Simulation summary

DFT-PBE run on AgCo in R-3m, pressure: 12 GPa finished: relative change in volume ΔV/V0 = -7.517 %
r²SCAN+rVV10 run on CuSn3O4 in P4mm, at 3 GPa finished: relative change in volume ΔV/V0 = -6.703 %
DFT-PBEsol run on Ga6Ir6Mg in P6/mmm, pressure: 16 GPa finished: relative change in volume ΔV/V0 = -6.708 %
DFT-PBE run on HfBaO2F2 in R3m, pressure: 3 GPa finished: relative change in volume ΔV/V0 = -2.495 %
DFT-PBE run on HgSiN2 in P3m1, pressure: 2.5 GPa finished: relative change in volume ΔV/V0 = -1.766 %
DFT-PBEsol run on AlGaNP in P3m1, pressure: 3 GPa finished: relative change in volume ΔV/V0 = -2.568 %
DFT-PBEsol run on HgCu2SiSe4 in I-4, pressure: 2 GPa finished: relative change in volume ΔV/V0 = -2.647 %
DFT-PBEsol run on Co3Ti3Ge2Si in P-6, pressure: 4 GPa finished: relative change in volume ΔV/V0 = -1.994 %
DFT-PBEsol run on GaAu2Gd2P in P-6m2, pressure: 6 GPa finished: relative change in volume ΔV/V0 = -5.779 %
r²SCAN+D3(BJ) run on ZnMgNBr in R3m, pressure: 1 GPa finished: relative change in volume ΔV/V0 = -1.235 %
DFT-PBEsol run on Al3GaB2N6 in P3m1, pressure: 4 GPa finished: relative change in volume ΔV/V0 = -1.757 %
DFT-PBE run on IrMoO6 in P4/mmm, pressure: 5 GPa finished: relative change in volume ΔV/V0 = -2.290 %
DFT (r2SCAN) run on PtRu in P-6m2, pressure: 2 GPa finished: relative change in volume ΔV/V0 = -0.650 %
DFT (r2SCAN) run on InAgLa2Sb4 in P-4m2, pressure: 3 GPa finished: relative change in volume ΔV/V0 = -5.009 %
DFT-PBEsol run on ZrFe2SrO6 in P4/mmm, pressure: 4 GPa finished: relative change in volume ΔV/V0 = -2.048 %
DFT-PBEsol run on scheelite WSrO4, pressure: 7.5 GPa finished: relative change in volume ΔV/V0 = -8.254 %
DFT-PBEsol run on NbGa3 in I4/mmm, at 15 GPa finished: relative change in volume ΔV/V0 = -8.517 %
DFT-PBEsol run on CdPbRb2Cl6 in P4/mmm, pressure: 3 GPa finished: relative change in volume ΔV/V0 = -8.357 %
DFT-PBEsol run on Re7Mo3 in P3m1, pressure: 5 GPa finished: relative change in volume ΔV/V0 = -1.403 %
DFT (r2SCAN) run on La2ScFeO6 in R-3, at 5 GPa (remark: doubtful: the run may have ended in a false, metastable or unconverged electronic or spin state) finished: relative change in volume ΔV/V0 = -7.341 %
DFT-PBE run on InAgOS in P3m1, pressure: 4 GPa finished: relative change in volume ΔV/V0 = -5.208 %
DFT-PBEsol run on Ba2ZrTiO6 in P4/mmm, at 2 GPa finished: relative change in volume ΔV/V0 = -1.140 %
DFT-PBEsol run on Sn2ZnMgO6 in R3, pressure: 8 GPa finished: relative change in volume ΔV/V0 = -4.554 %
DFT-PBEsol run on ZnMgAsF in P3m1, pressure: 4 GPa finished: relative change in volume ΔV/V0 = -7.336 %